Calculated properties

- GeSe2 (No. 122), point defect Zn_{Ge}, 1 out of 10: r2SCAN substitution energy 1.25 eV
- Co2YGe2 (No. 139): PET-OMat-S (machine-learned potential) formation energy -0.61 eV/atom
- K3NaAg2SbBi (Pm): SevenNet-l3i5 (machine-learned potential) formation energy -0.37 eV/atom
- ZnPd2Fe(110) slab (No. 123), film thickness 7.8 Å: HSE12s work function 4.41 eV
- CrMoW2N4 (No. 189): PBEsol formation energy -0.49 eV/atom
- Al2Cu2Ni (No. 160), point defect Sn_{Al} (next to 6 Al and 6 Cu), 1 out of 14: PBEsol (remark: doubtful) substitution energy 1.16 eV
- Co2BaSi2 (No. 139): PBEsol elastic constant C33 80.84 GPa, elastic constant C44 62.31 GPa, Poisson's ratio (Hill average) 0.230, longitudinal speed of sound in a polycrystal 5.036 km/s, transverse speed of sound in a polycrystal 2.984 km/s, elastic Debye temperature 375.9 K
- B2 AlRh, point defect Li_{Al}, 1 out of 16: HSEsol density of states within about 0.4 eV of the Fermi level 0.119 states/eV per atom
- Fe4PtRe3 (No. 42): PBEsol density 16.61 g/cm³, mean distance to the nearest neighbour 2.526 Å, lattice constant a 5.272 Å, lattice constant b 8.283 Å, lattice constant c 8.950 Å, mean distance from Re to its 12 nearest neighbours 2.593 Å
- PdNiSn2 (P-3m1), (10-10) surface, 13.9 Å film: PBEsol density of states within about 0.2 eV of the Fermi level 0.520 states/eV per atom
- PtTi4Zr (No. 65): PBEsol formation energy -0.35 eV/atom
- 1T-PtSe2 (No. 164), point defect Mg_{Pt}, 1 out of 9: optB86b-vdW density of states within about 0.4 eV of the Fermi level 0.302 states/eV per atom
- IrCoGa2 (Fm-3m), Pd substituting for Ir, 1 in 8: PBEsol (remark: doubtful: the cells may be in different spin or electronic states, so their differences needn't come from the stated change) density of states within about 0.4 eV of the Fermi level 0.469 states/eV per atom, spin polarisation near the Fermi level 5.61 %, net spin moment of the cell 1.955 μB, largest spin moment on one atom 0.622 μB
- ordered Ta0.5Nb0.5Ru2Co (No. 25), point defect Pb_{Ta}, 1 out of 4: BEEF-vdW density of states within about 0.4 eV of the Fermi level 1.239 states/eV per atom
- TaBi2NaO6 (No. 146), neutral point defect Ta_{Na}, periodic cell with 40 atoms: PBEsol net spin moment of the cell 1.989 μB, largest spin moment on one atom 0.601 μB
- Ca2Pd6Si (R-3m): r2SCAN lowest optical phonon at the zone centre (negative if imaginary) 76.35 cm⁻¹
- CsKPdH2 (I4mm): r2SCAN hole mass (harmonic mean over directions) 1.758 m_e
- 4Hb-TaSe2 (P63/mmc), Lu substituting for Ta (site 2 of 2), 1 in 12: optB88-vdW density of states within about 0.4 eV of the Fermi level 0.530 states/eV per atom
- VPO5, neutral vanadium on the P site in a sheet, periodic cell with 28 atoms: r²SCAN+D3(BJ) ionization energy 8.09 eV
- Ga4Au3PdBa2 (No. 115): BEEF-vdW density of states within about 0.4 eV of the Fermi level 0.525 states/eV per atom
- Al6RhCoTi8 (No. 1): PBEsol density 4.780 g/cm³, mean distance to the nearest neighbour 2.614 Å, lattice constant a 5.543 Å, lattice constant b 6.051 Å, lattice constant c 7.748 Å, mean distance from Co to its 12 nearest neighbours 2.728 Å
- Ru8V (No. 139): PBEsol density of states within about 0.4 eV of the Fermi level 1.143 states/eV per atom
- CuNiLaSi2(100) slab (No. 129), film thickness 6.1 Å: HSE06 (remark: doubtful: it includes the strain energy of another functional's geometry) surface energy 1.56 J/m2
- galena (PbS), (110) facet, film thickness 6.3 Å: PBEsol surface energy 0.65 J/m2
- InGa5AlAs7 (R3m), neutral Ga vacancy (site 2 of 5), 42-atom cell, from the pure elements: GAM (remark: doubtful: it includes the strain energy of another functional's geometry) formation energy 2.78 eV
- Y2CaSe4 (No. 74): HSE06 theoretical widest gap near the Fermi level 1.948 eV, theoretical gap between filled and empty levels 1.948 eV
- MgScPtAu (F-43m): MS0 density of states within about 0.2 eV of the Fermi level 0.442 states/eV per atom, mean Fermi velocity 8.788 10⁵ m/s
- Pt3Mn (No. 194): PBEsol density of states within about 0.2 eV of the Fermi level 1.006 states/eV per atom, spin polarisation near the Fermi level 18.99 %, largest spin moment on one atom 3.753 μB; vs measured: Pt3Mn (Cu3Au type, Pm-3m): ordered moment = 3.6 μB (for Mn, 77 K, atomically ordered)
- Hf5S8Se2, neutral Hf vacancy (next to 4 S and 2 Se) in a sheet, 30-atom cell: PBEsol (remark: doubtful: the moment doesn't fit the electron count, so bands are partly filled on this k-mesh) net spin moment of the cell 0.667 μB, largest spin moment on one atom 0.217 μB
- Pb4Sb2O (No. 107): r2SCAN formation energy -0.30 eV/atom
- MnPrSi (No. 129): r²SCAN+SOC net magnetic moment 1.49 μB/atom
- AuSb4Te7 (No. 164), point defect Pb_{Sb} (site 2 of 2), 1 out of 12: rVV10 substitution energy -0.37 eV